DFT results

reaction Mo(CH2CHCH2)Cp(CO)* → Mo(CH2CHCH2)(CO)* + (Cp)* on Mo(110)
functional: RPBE//rev-vdW-DF2
remark: DFT didn't follow the whole path
forward barrier Ea,fwd, referenced to the adsorbed reactant: 1.14 eV